First-principles data

According to r²SCAN+rVV10 on r²SCAN geometries, cleavage through a sheet of P on Si sites in the (100) plane of Si (Fd-3m) (1.69 P per nm² or 1 per 4 primitive cells of the plane, neutral cell, cut between atomic planes 1.36 Å apart) (remark: not checked against measurements) has a change in the relaxed work of separation per P atom (its segregation energy from the crystal to the new surface, negative if it embrittles) of -1.41 eV, a relative change in the relaxed work of separation (from the pure crystal's) of -12.0 % and a relaxed work of separation (both faces together) of 2.82 J/m².

At the r²SCAN+rVV10 on r²SCAN geometries level, cleavage fracture on a (111) plane decorated with P_Al substitutional defects in Al (Fm-3m) (3.63 P per nm² or 1 per 4 primitive cells of the plane, neutral cell, cut between atomic planes 2.30 Å apart) (remark: the same calculation in r2SCAN missed its lab check) shows a change in the relaxed work of separation per P atom (its segregation energy from the crystal to the new surface, negative if it embrittles) of -0.85 eV and a relative change in the relaxed work of separation (from the pure crystal's) of -22.3 %.